| Compound | System | Functional | Remark | Initial-state contribution to the O 1s binding energy shift from the average over O atoms in the defect-free film [eV] | Change in the atom's initial-state O 1s binding energy on introducing the defect [eV] |
|---|---|---|---|---|---|
| amorphous Ga-Zn oxide (Ga:Zn = 1:1) | O atom (bonded to 1 Ga and 3 Zn; 3.48 Å from the defect) at interstitial H (charge +1; as a hydroxyl; nearest metals Ga at 2.4 Å, Ga at 2.6 Å, Zn at 2.6 Å, Zn at 2.6 Å and Zn at 2.6 Å) | r²SCAN | not checked against measurements; a learned potential made the glass; includes a lasting rearrangement of the glass; without the cell's charged background, about 0.2 eV higher per unit of positive charge; with the core hole its sign may differ | 0.57 | 0.27 |
| amorphous InGaZnO4 | O atom (bonded to 3 In and 1 Zn; 2.54 Å from the defect) at an O vacancy holding two H (charge +2; as one H on metal and a hydroxyl; the missing O was bonded to 2 In, 1 Ga and 1 Zn; nearest metals Ga at 2.0 Å, In at 2.2 Å, Zn at 2.5 Å, In at 2.5 Å and Zn at 3.2 Å) | r²SCAN | not checked against measurements; a learned potential made the glass; without the cell's charged background, about 0.2 eV higher per unit of positive charge; with the core hole its sign may differ | 0.39 | 0.28 |
| amorphous In-Ga-Zn oxide (In:Ga:Zn = 3:1:2) | O atom (bonded to 2 In and 1 Zn; to 3 In and 1 Zn without the defect; 3.35 Å from the defect) at interstitial H (charge -1; as a hydroxyl; nearest metals Zn at 2.3 Å, Zn at 2.5 Å, In at 2.6 Å, In at 2.6 Å and In at 2.9 Å) | r²SCAN | not checked against measurements; a learned potential made the glass; it may ionize in a larger cell; metals trap two of the electrons, and in HSE06 such forms are almost never as stable as charge +1; without the cell's charged background, about 0.2 eV higher per unit of positive charge; with the core hole its sign may differ | -0.67 | 0.04 |
| amorphous In-Ga-O with In:Ga = 1:5 | O atom (neighbours Ga at 1.91 Å (which has 5 O), In at 2.12 Å (6 O), In at 2.13 Å (5 O); 2.78 Å from the defect) at an O vacancy (charge 0; the missing O was bonded to 1 In and 2 Ga; nearest metals In at 1.5 Å, Ga at 1.8 Å, Ga at 2.5 Å, Ga at 3.4 Å and Ga at 3.7 Å) | r²SCAN | not checked against measurements; a learned potential made the glass; with the core hole its sign may differ | -0.19 | -0.56 |
| amorphous In-Ga-Zn-O (In:Ga:Zn = 10:1:1) | O atom (bonded to 4 In; 3.13 Å from the defect) at an O vacancy holding one H (charge -1; as H on metal; the missing O was bonded to 4 In; nearest metals In at 2.2 Å, In at 2.2 Å, In at 2.2 Å, In at 2.3 Å and In at 3.6 Å) | r²SCAN | not checked against measurements; a learned potential made the glass; it may ionize in a larger cell; metals trap two of the electrons, and in HSE06 such forms are almost never as stable as charge +1; without the cell's charged background, about 0.2 eV higher per unit of positive charge; with the core hole its sign may differ | 0.07 | -0.12 |
| amorphous In-Zn-O with In:Zn = 1:3 | O atom (bonded to 1 In and 3 Zn; 2.82 Å from the defect) at an O vacancy (charge 0; the missing O was bonded to 2 In and 2 Zn; nearest metals In at 1.7 Å, Zn at 2.3 Å, In at 2.5 Å, Zn at 2.6 Å and Zn at 3.1 Å) | r²SCAN | not checked against measurements; a learned potential made the glass; it may ionize in a larger cell; includes a lasting rearrangement of the glass; with the core hole its sign may differ | -0.01 | -0.18 |
| amorphous Ga-Zn-O with Ga:Zn = 1:2 | O atom (bonded to 4 Zn; 2.78 Å from the defect) at interstitial H (charge -1; as H on metal; nearest metals Zn at 1.7 Å, Zn at 1.7 Å, Zn at 2.8 Å, Ga at 2.8 Å and Zn at 3.1 Å) | r²SCAN | not checked against measurements; a learned potential made the glass; usually not the lowest form at this charge; without the cell's charged background, about 0.2 eV higher per unit of positive charge; with the core hole its sign may differ | -0.17 | -0.10 |
| amorphous In-Ga-Zn-O (In:Ga:Zn = 4:2:3) | O atom (of a hydroxyl; neighbours Zn at 1.98 Å (which has 4 O), In at 2.17 Å (5 O), In at 2.58 Å (5 O); H at 0.982 Å; 0.98 Å from the defect) at interstitial H (charge +1; as a hydroxyl; nearest metals Zn at 2.5 Å, In at 2.6 Å, In at 2.9 Å, In at 3.1 Å and Ga at 3.2 Å) | r²SCAN | not checked against measurements; a learned potential made the glass; without the cell's charged background, about 0.2 eV higher per unit of positive charge; with the core hole its sign may differ | 1.19 | 1.54 |
| amorphous In-Ga-Zn oxide (In:Ga:Zn = 2:2:1) | O atom (bonded to 3 In and 1 Ga; 3.37 Å from the defect) at interstitial H (charge -1; as H on metal; nearest metals Zn at 1.9 Å, In at 1.9 Å, In at 2.1 Å, In at 3.2 Å and In at 3.3 Å) | r²SCAN | not checked against measurements; a learned potential made the glass; usually not the lowest form at this charge; without the cell's charged background, about 0.2 eV higher per unit of positive charge; with the core hole its sign may differ | -0.45 | 0.08 |
| amorphous In-Ga-Zn oxide (In:Ga:Zn = 3:1:1) | O atom (bonded to 2 In and 1 Ga; to 2 In, 1 Ga and 1 Zn without the defect; 3.53 Å from the defect) at interstitial H (charge -1; as H on metal; nearest metals In at 1.8 Å, In at 2.2 Å, Ga at 2.9 Å, In at 3.0 Å and Zn at 3.7 Å) | r²SCAN | not checked against measurements; a learned potential made the glass; usually not the lowest form at this charge; includes a lasting rearrangement of the glass; without the cell's charged background, about 0.2 eV higher per unit of positive charge; with the core hole its sign may differ | 0.42 | -0.13 |
| amorphous In-Ga-Zn-O (In:Ga:Zn = 1:2:1) | O atom (bonded to 2 In and 1 Ga; 2.57 Å from the defect) at an O vacancy holding two H (charge 0; as two H on metals; the missing O was bonded to 1 In, 2 Ga and 1 Zn; nearest metals Ga at 1.8 Å, Ga at 2.1 Å, In at 2.1 Å, Zn at 2.6 Å and Zn at 3.6 Å) | r²SCAN | not checked against measurements; a learned potential made the glass; with the core hole its sign may differ | -0.38 | 0.21 |
| amorphous In-Ga-Zn-O (In:Ga:Zn = 1:3:2) | O atom (bonded to 3 Ga; 3.24 Å from the defect) at an O vacancy holding one H (charge -1; as H on metal; the missing O was bonded to 1 In, 1 Ga and 2 Zn; nearest metals Zn at 1.4 Å, Ga at 1.6 Å, Zn at 2.3 Å, In at 2.4 Å and Ga at 3.4 Å) | r²SCAN | not checked against measurements; a learned potential made the glass; it may ionize in a larger cell; metals trap two of the electrons, and in HSE06 such forms are almost never as stable as charge +1; without the cell's charged background, about 0.2 eV higher per unit of positive charge; with the core hole its sign may differ | 0.70 | -0.04 |
| amorphous In-Ga-Zn-O (In:Ga:Zn = 1:1:4) | O atom (bonded to 1 Ga and 3 Zn; to 1 In, 1 Ga and 2 Zn without the defect; 2.79 Å from the defect) at an O vacancy (charge +2; the missing O was bonded to 1 In, 1 Ga and 1 Zn; nearest metals Ga at 1.9 Å, In at 2.1 Å, Zn at 2.3 Å, Zn at 3.2 Å and Zn at 3.3 Å) | r²SCAN | not checked against measurements; a learned potential made the glass; includes a lasting rearrangement of the glass; without the cell's charged background, about 0.2 eV higher per unit of positive charge; with the core hole its sign may differ | 0.12 | 0.41 |
| amorphous In-Ga-Zn-O (In:Ga:Zn = 2:1:1) | O atom (bonded to 3 In; 3.04 Å from the defect) at an O vacancy (charge 0; the missing O was bonded to 3 In; nearest metals In at 1.7 Å, In at 1.9 Å, In at 2.3 Å, In at 3.1 Å and Ga at 3.3 Å) | r²SCAN | not checked against measurements; a learned potential made the glass; with the core hole its sign may differ | 0.23 | 0.14 |
| amorphous In-Zn-O with In:Zn = 1:1 | O atom (bonded to 2 In and 1 Zn; 3.63 Å from the defect) at an O vacancy holding one H (charge -1; as H on metal; the missing O was bonded to 2 In and 1 Zn; nearest metals In at 1.9 Å, Zn at 2.1 Å, In at 2.2 Å, In at 3.2 Å and Zn at 3.6 Å) | r²SCAN | not checked against measurements; a learned potential made the glass; the structure isn't a minimum in HSE06; it may ionize in a larger cell; metals trap two of the electrons, and in HSE06 such forms are almost never as stable as charge +1; without the cell's charged background, about 0.2 eV higher per unit of positive charge; with the core hole its sign may differ | -0.18 | 0.00 |
| amorphous Ga-Zn-O with Ga:Zn = 5:1 | O atom (bonded to 3 Ga and 1 Zn; 3.56 Å from the defect) at interstitial H (charge +1; as a hydroxyl; nearest metals Ga at 2.4 Å, Zn at 2.4 Å, Ga at 2.6 Å, Ga at 3.1 Å and Ga at 3.2 Å) | r²SCAN | not checked against measurements; a learned potential made the glass; without the cell's charged background, about 0.2 eV higher per unit of positive charge; with the core hole its sign may differ | 0.35 | 0.13 |
| amorphous In-Ga-Zn-O (In:Ga:Zn = 4:1:1) | O atom (bonded to 2 In and 1 Ga; 2.92 Å from the defect) at an O vacancy holding one H (charge -1; as H on metal; the missing O was bonded to 3 In and 1 Ga; nearest metals In at 1.6 Å, In at 1.7 Å, In at 2.5 Å, In at 3.3 Å and In at 3.4 Å) | r²SCAN | not checked against measurements; a learned potential made the glass; it may ionize in a larger cell; metals trap two of the electrons, and in HSE06 such forms are almost never as stable as charge +1; without the cell's charged background, about 0.2 eV higher per unit of positive charge; with the core hole its sign may differ | 0.20 | 0.10 |
| amorphous In-Ga-O with In:Ga = 1:1 | O atom (of a hydroxyl; neighbours In at 2.18 Å (which has 6 O), In at 2.24 Å (6 O), In at 2.61 Å (5 O); H at 0.975 Å; 0.97 Å from the defect) at interstitial H (charge -1; as a hydroxyl; nearest metals In at 2.4 Å, In at 2.5 Å, Ga at 2.8 Å, In at 2.9 Å and In at 3.0 Å) | r²SCAN | not checked against measurements; a learned potential made the glass; it may ionize in a larger cell; metals trap two of the electrons, and in HSE06 such forms are almost never as stable as charge +1; includes a lasting rearrangement of the glass; without the cell's charged background, about 0.2 eV higher per unit of positive charge; with the core hole its sign may differ | 0.36 | 0.31 |
| amorphous Ga-Zn-O with Ga:Zn = 1:5 | O atom (bonded to 1 Ga and 3 Zn; 2.86 Å from the defect) at interstitial H (charge +1; as a hydroxyl; nearest metals Zn at 2.4 Å, Zn at 2.6 Å, Zn at 2.6 Å, Zn at 3.0 Å and Ga at 3.0 Å) | r²SCAN | not checked against measurements; a learned potential made the glass; without the cell's charged background, about 0.2 eV higher per unit of positive charge; with the core hole its sign may differ | 0.77 | 0.22 |